DFT results

| formula | space group | system | theory | volume [Å³/atom] |
|---|---|---|---|---|
| hexagonal Hf3Si3N8 | P-6 | - | PBE | 13.8 |
| Cd4HgTe5 | I-4 | - | MACE-MPA-0 (machine-learned potential) | 36.8 |
| Li3Cd | Fm-3m | - | PET-OMat-S (machine-learned potential) | 18.3 |
| hexagonal AgRb5Se3 | P-62m | - | PET-OMat-S (machine-learned potential) | 42.6 |
| cubic PbCa3S | Pm-3m | 1 GPa | PBEsol | 28.6 |
| orthorhombic Al2Cs2Br3Cl3 | Fmm2 | - | LDA | 28.7 |
| orthorhombic MgSeO4 | Cmcm | -1.5% (001) biaxial strain | PBEsol+D3(BJ) | 11.7 |
| Ge2BiGaTe5 | P3m1 | -4.5% biaxial strain in the (0001) plane | LDA | 26.1 |